DFT results

r2SCAN+rVV10 gives GeO (space group Pmn21) (at 600 K) a phonon thermal conductivity along the a axis of 11 W m⁻¹ K⁻¹, a κ_lat (b axis) of 1.5 W m⁻¹ K⁻¹ and a κ_lat (c axis) of 5.1 W m⁻¹ K⁻¹.

r2SCAN predicts that Ca4SiP4 (space group P42/nmc) (absolute temperature 600 K) has a lattice thermal conductivity of 2.4 W m⁻¹ K⁻¹, an isotopically pure lattice thermal conductivity of 2.4 W m⁻¹ K⁻¹, a phonon thermal conductivity for a grain size of 100 nm of 1.9 W m⁻¹ K⁻¹, a lattice heat diffusivity of 1.4 mm²/s, a C_V of 1.74 MJ/(m³ K) and a heat-capacity-weighted anharmonic linewidth-to-frequency ratio in percent of 3.3.

r2SCAN+rVV10 predicts that V2Se9 (space group C2/c) (absolute temperature 300 K) has a lattice thermal conductivity of 1.4 W m⁻¹ K⁻¹, an isotopically pure lattice thermal conductivity of 1.5 W m⁻¹ K⁻¹, a phonon thermal conductivity for a grain size of 100 nm of 1.1 W m⁻¹ K⁻¹, a lattice heat diffusivity of 0.92 mm²/s, a C_V of 1.57 MJ/(m³ K) and a heat-capacity-weighted anharmonic linewidth-to-frequency ratio in percent of 2.2.

r2SCAN gives La3NiAlS7 (space group P63) (at 600 K) a phonon thermal conductivity along the a axis of 0.90 W m⁻¹ K⁻¹, a κ_lat (b axis) of 0.90 W m⁻¹ K⁻¹ and a κ_lat (c axis) of 1.3 W m⁻¹ K⁻¹.

r2SCAN+U gives Mn3CrO6 (space group R-3) (at 300 K) a phonon thermal conductivity along the a axis of 7.3 W m⁻¹ K⁻¹, a κ_lat (b axis) of 7.3 W m⁻¹ K⁻¹ and a κ_lat (c axis) of 7.5 W m⁻¹ K⁻¹.

r2SCAN predicts that MgAs2O4 (space group P42/mbc) (absolute temperature 300 K) has a lattice thermal conductivity of 7.1 W m⁻¹ K⁻¹, an isotopically pure lattice thermal conductivity of 7.2 W m⁻¹ K⁻¹, a phonon thermal conductivity for a grain size of 100 nm of 4.5 W m⁻¹ K⁻¹, a lattice heat diffusivity of 3.2 mm²/s, a C_V of 2.24 MJ/(m³ K) and a heat-capacity-weighted anharmonic linewidth-to-frequency ratio in percent of 1.6.

r2SCAN gives Be2TeSe (space group P-4m2) (absolute temperature 300 K) a lattice thermal conductivity of 46 W m⁻¹ K⁻¹, an isotopically pure lattice thermal conductivity of 66 W m⁻¹ K⁻¹, a phonon thermal conductivity for a grain size of 100 nm of 19 W m⁻¹ K⁻¹, a lattice heat diffusivity of 27 mm²/s, a C_V of 1.71 MJ/(m³ K) and a heat-capacity-weighted anharmonic linewidth-to-frequency ratio in percent of 0.33.

r2SCAN predicts that SrAl4S7 (space group Pmn21) (absolute temperature 600 K) has a lattice thermal conductivity of 0.73 W m⁻¹ K⁻¹, an isotopically pure lattice thermal conductivity of 0.73 W m⁻¹ K⁻¹, a phonon thermal conductivity for a grain size of 100 nm of 0.70 W m⁻¹ K⁻¹, a lattice heat diffusivity of 0.43 mm²/s, a C_V of 1.71 MJ/(m³ K) and a heat-capacity-weighted anharmonic linewidth-to-frequency ratio in percent of 6.8.